Calculated properties

Crystal & Space group & System & Theory & Remark & Result \\
\hline
trigonal CN$_2$VZr$_2$ & P3m1, no. 156 & neutral vacancy on the N sublattice (next to 6 Zr), 24-atom cell, chemical potentials of the pure elements & DFT-r2SCAN & doubtful: the cells may be in different spin or electronic states, so their differences needn't come from the stated change & defect formation energy 3.5 eV \\
tetragonal Al$_8$NP$_7$ & P-4m2, no. 115 & neutral vacancy on the N sublattice, 64-atom cell, chemical potentials of the pure elements & DFT-r2SCAN & - & defect formation energy 4.9 eV \\
cubic niobium ruthenium boride Nb$_2$Ru$_6$B & Fm-3m, no. 225 & (111) facet, 4.5 Å thick film & DFT-r2SCAN & - & mean distance to the nearest neighbour 2.149 Å; distance between the film's outermost nuclei 2.179 Å; shortest distance between two atoms 2.033 Å \\
rhombohedral AgSe$_3$Sn$_2$Te & R-3m, no. 166 & neutral vacancy on the Ag sublattice, 28-atom cell, chemical potentials of the pure elements & MACE-MPA-0 (machine-learned potential) & - & defect formation energy 0.1 eV \\